Calculated properties

amorphous phase of In-Ga-Zn-O with 3:2:1 cation stoichiometry, O atom (bonded to 1 In, 1 Ga and 2 Zn; 2.51 Å from the defect) at interstitial H (charge -1; as H on metal; nearest metals Zn at 1.7 Å, In at 2.0 Å, Ga at 3.0 Å, In at 3.3 Å and Zn at 3.4 Å) by LAK on r2SCAN geometries (remark: such values missed their lab check; a learned potential made the glass; usually not the lowest form at this charge; includes a lasting rearrangement of the glass) => NQCC C_Q for ¹⁷O -3.36 MHz